{"formula": "Y₂PbTe₄ (yttrium lead telluride)", "sg": "C2/m", "case": "(001) face, slab thickness = 6.8 Å", "xc": "HSE12+SOC", "ionization energy [eV]": 5.93}
{"formula": "V₃Ni₄Si₄ (vanadium nickel silicide)", "sg": "Immm", "xc": "DFT (r2SCAN)", "remark": "doubtful: a missing or small moment may come from starting with too little spin, or none", "density of states within about 0.4 eV of the Fermi level [states/eV per atom]": 0.776}
{"formula": "Hf₂CuGe₂ (hafnium copper germanide)", "sg": "C2/m", "case": "(010) face, slab thickness = 5.7 Å", "xc": "DFT-PBEsol", "work function [eV]": 4.25}
{"formula": "Sc₅Co₂In₄ intermetallic", "sg": "Pbam", "xc": "DFT (LDA)", "remark": "doubtful: it includes the strain energy of another functional's geometry", "formation energy [eV/atom]": -0.53}